{"compound": "β-GaS", "space_group": "P63/mmc", "system": "sheet, 2 layers", "method": "PBE", "EA [eV]": 3.88}
{"compound": "monoclinic ordered Sb2Se1.5Te1.5", "space_group": "Cm, No. 8", "system": "two-dimensional (2D) nanosheet, 3-layer stack", "method": "HSE06@PBE", "remark": "doubtful", "EA [eV]": 4.19}
{"compound": "trigonal AlSc2N3", "space_group": "P-3m1, No. 164", "system": "(10-10) face, t_film = 5.4 Å", "method": "PBE", "EA [eV]": 3.10}
{"compound": "orthorhombic GeZrO4", "space_group": "Cmmm, No. 65", "system": "(010) face, t_film = 6.7 Å", "method": "r²SCAN+rVV10", "EA [eV]": 5.49}
{"compound": "MgZnPI", "space_group": "P3m1", "system": "(11-20) surface, 6.4 Å film", "method": "PBEsol", "EA [eV]": 3.62}
{"compound": "monoclinic aluminum selenide", "space_group": "Cc, No. 9", "system": "(010) face, t_film = 6.7 Å", "method": "PBE0@PBE", "EA [eV]": 3.11}
{"compound": "monoclinic ordered MoTe1.5S0.5", "space_group": "Cm, No. 8", "system": "two-dimensional (2D) nanosheet, 1-layer-thick film", "method": "r2SCAN", "remark": "doubtful", "EA [eV]": 3.68}
{"compound": "PtHf4S8Se2", "system": "two-dimensional (2D) nanosheet", "method": "HSE06", "EA [eV]": 4.77}
{"compound": "monoclinic lead chromate", "system": "(001) face, t_film = 3.5 Å", "method": "AM05", "remark": "doubtful", "EA [eV]": 4.68}
{"compound": "monoclinic ordered Hf0.5Zr0.5O2", "space_group": "P21/m, No. 11", "system": "(010) face, t_film = 3.6 Å", "method": "PBEsol", "EA [eV]": 2.69}
{"compound": "trigonal ordered InAs0.5Sb0.5", "space_group": "P3m1, No. 156", "system": "(11-20) face, t_film = 9.1 Å", "method": "HSEsol", "EA [eV]": 3.96}
{"compound": "hexagonal diamond (carbon)", "system": "(10-11) face, hydrogen-terminated film, 8.7 Å thick", "method": "HSE06@PBE", "EA [eV]": 0.70}
{"compound": "monoclinic ordered W0.5Mo0.5S2", "space_group": "Cm, No. 8", "system": "two-dimensional (2D) nanosheet, 1-layer-thick film", "method": "PBE+D3(BJ)", "EA [eV]": 3.98}
{"compound": "monoclinic H4SnN2F2", "space_group": "C2/m, No. 12", "system": "two-dimensional (2D) nanosheet, 1-layer-thick film", "method": "rev-vdW-DF2", "EA [eV]": 2.77}
{"compound": "chalcopyrite magnesium silicon arsenide", "space_group": "I-42d, No. 122", "system": "(110) face, t_film = 8.4 Å", "method": "HSE06@PBE", "EA [eV]": 4.05}
{"compound": "orthorhombic strontium zirconate", "space_group": "Pnma, No. 62", "system": "(100) face, t_film = 11.8 Å", "method": "HSE06", "EA [eV]": 1.67}
{"compound": "trigonal Pt4O4SeS3", "space_group": "P3m1, No. 156", "system": "two-dimensional (2D) nanosheet, 1-layer-thick film", "method": "rVV10", "remark": "doubtful", "EA [eV]": 4.38}
{"compound": "Al2SeS", "space_group": "R3m", "system": "sheet, 1 layer", "method": "PBEsol", "EA [eV]": 4.06}
{"compound": "baddeleyite-type hafnium oxide", "system": "(010) face, t_film = 10.3 Å", "observed": "HfO2 (phase not stated): electron affinity 2.7 eV", "method": "SCAN", "EA [eV]": 1.61}
{"compound": "monoclinic antimony trisulfide", "space_group": "C2/m, No. 12", "system": "two-dimensional (2D) nanosheet, 1-layer-thick film", "method": "PBE+D3(BJ)", "EA [eV]": 4.71}
{"compound": "rocksalt cadmium sulfide", "space_group": "Fm-3m, No. 225", "system": "(001) face, t_film = 16.2 Å", "observed": "CdS (P63mc): electron affinity 4.5 eV (n-type)", "method": "HSE06", "EA [eV]": 4.40}
{"compound": "rhombohedral Zn4MnSe5", "space_group": "R3m, No. 160", "system": "(11-20) face, t_film = 4.1 Å", "method": "AM05", "EA [eV]": 4.04}
{"compound": "Cd3SeTe2", "space_group": "Imm2", "system": "(010) surface, 13.5 Å film", "method": "PBEsol", "EA [eV]": 4.27}
{"compound": "orthorhombic ordered Zr0.5Ti0.5O2", "space_group": "Pmc21, No. 26", "system": "(110) face, t_film = 3.6 Å", "method": "RPBE", "EA [eV]": 3.58}
{"compound": "trigonal ordered Cd0.25Zn0.75S", "space_group": "P3m1, No. 156", "system": "(11-20) face, t_film = 9.8 Å", "method": "PBE", "EA [eV]": 3.96}
{"compound": "zincblende mercury selenide", "system": "(110) face, t_film = 10.9 Å", "method": "PBEsol+D3", "EA [eV]": 4.81}
{"compound": "rhombohedral ordered MgS0.5Se0.5", "space_group": "R-3m, No. 166", "system": "(11-20) face, t_film = 3.8 Å", "method": "HSE06@PBE", "EA [eV]": 3.16}
{"compound": "Hf2SnS6", "space_group": "C2/m", "system": "sheet, 2 layers", "method": "LDA", "EA [eV]": 5.85}
{"compound": "ZrHfSeO5", "system": "two-dimensional (2D) nanosheet", "method": "PBE", "remark": "doubtful", "EA [eV]": 4.20}
{"compound": "monoclinic AgSbBr4", "space_group": "P2/m, No. 10", "system": "two-dimensional (2D) nanosheet, 3-layer stack", "method": "PBE0@PBE", "EA [eV]": 4.07}
{"compound": "monoclinic InAgI4", "space_group": "P2/m, No. 10", "system": "two-dimensional (2D) nanosheet, 2-layer stack", "method": "r²SCAN+rVV10", "EA [eV]": 4.98}
{"compound": "trigonal ZnCd2SeTe2", "space_group": "P3m1, No. 156", "system": "(11-20) face, t_film = 8.8 Å", "method": "HSE06@PBE", "EA [eV]": 3.68}